Compound & Symmetry & Theory & Result \\
\hline
Ba$_{2}$Zn$_{3}$InAl$_{4}$ & P-4m2 & r2SCAN & bulk modulus K 52 GPa \\
Ag$_{3}$VO$_{4}$ & I-42m & r2SCAN & electron eff. mass (ab plane) 0.69 m_e; c-axis electron effective mass 0.68 m_e \\
Sr$_{2}$Zn$_{3}$SnGe$_{4}$ & P-4m2 & r2SCAN & number of 3d electrons per zinc atom in filled states 10; Zn 3d-band center vs. E$_{F}$ (occupied states) -7.79 eV; number of 5s electrons per tin atom in filled states 1.5; Sn 5s-band center vs. E$_{F}$ (occupied states) -7.89 eV; number of 5p electrons per tin atom in filled states 2.7; Sn 5p-band center vs. E$_{F}$ (occupied states) -4.50 eV \\
TlFeTiS$_{3}$ & P-1 & r2SCAN & electron DOS mass m$_{de}$ 2.8 m_e; N$_{C}$ (300 K) 1.2e+20 cm^-3; energy separation to the next conduction band of the same spin 0.07 eV; hole effective mass m$_{p}$* 6.3 m_e; effective hole mass for density of states calculations 5.6 m_e; effective density of states at the valence band edge at 300 K 3.3e+20 cm^-3 \\
Rh$_{2}$GeSi & P2$_{1}$/m & r2SCAN & mean atoms-in-molecules (AIM) charge on Rh -0.62 e; mean atoms-in-molecules (AIM) charge on Ge 0.37 e; mean atoms-in-molecules (AIM) charge on Si 0.87 e \\
Rb2KAcCl6 & P21/c & r2SCAN+rVV10 & VBM-referenced center of mass of the occupied Ac 5f partial DOS -0.54 eV; number of 3p electrons per chlorine atom in filled states 5.6; VBM-referenced center of mass of the occupied Cl 3p partial DOS -0.56 eV \\
CaMg$_{5}$Pt$_{2}$ & Immm & r2SCAN & C$_{abs}$/V of a small sphere in water (400–700 nm) 27 μm²/μm³; C$_{abs}$/V of a small sphere in water (700–1350 nm) 4.0 μm²/μm³ \\
Hf$_{3}$VSe$_{8}$ & R-3m & r2SCAN+rVV10 & magnitude of m$_{s}$(V) with SOC 1.43 μB; total spin moment M$_{spin}$ with spin–orbit coupling (SOC) 1.19 μB per formula unit \\